Within PBEsol ΔSCF on r²SCAN+rVV10 geometries, an N atom (in C11H24N3Zr; bonded to H, 2 C and Zr) of reacted ZrCp(NMe2)3 (turned into C11H24N3Zr (with H from the slab, on O)) on OH/H-terminated Si(100)-(2×1) (one of each per dimer, all OH on the same side of the dimer row) (at a coverage of 0.85/nm²) (remark: not checked against measurements; the surface is metastable, as it has a lower form; other products may be lower) is found to have a shift in N 1s binding energy from N bonded to 2 C and Zr in gas-phase ZrCp(NMe2)3 (mean over 3 atoms) of 1.72 eV. An N atom (bonded to 2 C and Ta; one of 5 alike) of intact adsorbed Ta(NMe2)5 on OH-terminated m-ZrO2(-111) (4.5 bridging OH nm⁻²) (at a coverage of 0.75/nm²) was studied in PBEsol ΔSCF on r²SCAN+rVV10 geometries (remark: not checked against measurements; at best metastable, as a reacted form is lower; a bond of the surface opens), where its N 1s binding energy shift with respect to N bonded to 2 C and Ta in gaseous pentakis(dimethylamido)tantalum, average of 5 such atoms equals -1.20 eV. Within RPBE ΔSCF on r²SCAN+rVV10 geometries, an N atom (in C9H17N2Zr; bonded to 2 C and Zr) of reacted ZrCp(NMe2)3 (split into C9H17N2Zr (on Si and Ti) and C2H6N (on Ti)) on bare, unpassivated (001) surface of the C54 polymorph of TiSi2 (at a coverage of 0.64/nm²) (remark: not checked against measurements; the thin slab distorts; the surface is metastable, as it has a lower form; other products may be lower) is found to have a core-level N 1s binding-energy shift (relative to N bonded to 2 C and Zr in gaseous ZrCp(NMe2)3, a mean over 3 such atoms, after adding the adsorbate-free surface's work function) of -1.25 eV. An N atom (bonded to 3 Si at 1.71 to 1.76 Å; 6.6 Å from the defect's centre; 2.9 Å into the amorphous Si3N4 from the interface) at interstitial O (charge -2; 0.8 Å into the amorphous SiO2 from the interface) in a stack of SiO2 over Si3N4 was studied in r²SCAN ΔSCF on HSE06 geometries (remark: atoms' shifts narrowly missed their lab check; one small model of the interface; atoms move off their sites; not converged with the cell's size), where its ΔEB(N 1s) referenced to the average line position inside the a-Si3N4 layer without the defect equals -0.82 eV. Within r²SCAN ΔSCF on r²SCAN+rVV10 geometries, an N atom (in NH; bonded to H, and to 3 Al of the surface) of the adsorbed product of the step NH2* → NH* + H* (earlier: NH2 is adsorbed alone) on bare Al(111) (coverage 0.91 per nm²) (remark: not checked against measurements; the product may have lower forms) is found to have a XPS chemical shift of N 1s vs. N bonded to 3 H in NH3(g) (adsorbate-free surface work function added) of -3.97 eV, a N 1s binding-energy shift excluding final-state relaxation, with the pre-adsorption surface work function added (reference: N bonded to 3 H in gas-phase NH3) of 0.70 eV and a final-state (FS) term of the N 1s CLS (ref. N bound to 3 H in NH3 gas, adsorbate-free surface WF added) of -4.67 eV. Within PBEsol ΔSCF on r²SCAN+rVV10 geometries, an N atom (in C2H6N; bonded to 2 C, and to 2 Ir of the surface) of the adsorbed product of the step Ti(NMe2)3* → Ti(NMe2)2* + NMe2* (earlier: Ti(NMe2)4 dissociates at its bond to NMe2) on bare Ir(111) (coverage 0.98 per nm²) (remark: not checked against measurements; the product may have lower forms) is found to have a N 1s binding energy shift with respect to N bound to 2 C and one Ti in gas-phase TDMAT (work function of the adsorbate-free surface added) of 1.59 eV. Within r²SCAN ΔSCF on HSE06 geometries, an N atom (bonded to 4 Ga at 1.94 to 1.96 Å; 3.2 Å from the defect's centre; 3.5 Å into the GaN from the interface at the N face (000-1) of GaN) at an N vacancy (charge 0; spin moment 1 μB; 3.6 Å into the GaN from the interface at the N face (000-1) of GaN) in a stack of fully strained Al0.25Ga0.75N epilayer on GaN(0001) (remark: atoms' shifts narrowly missed their lab check; one small model of the interface; the alloy is an ordered stand-in; the mean of any spin-split line) is found to have a defect-induced shift in the N 1s binding energy of the same atom of -0.13 eV. A Ga–Li defect pair (GaAl–LiAl) in wurtzite aluminum nitride (space group P63mc, no. 186) (charge -2, atom: N with 2 Al at 1.81 Å, 1 Ga at 1.88 Å and 1 Li at 2.01 Å, 1.9 Å from the defect) was studied in r²SCAN ΔSCF (remark: such values missed their lab check), where its N 1s core-level shift relative to the perfect crystal equals -1.99 eV, its N 1s BE shift due to initial-state effects, relative to the perfect lattice equals -1.81 eV and its ΔEB(N 1s) due to final-state effects (vs. the pristine host) equals -0.18 eV.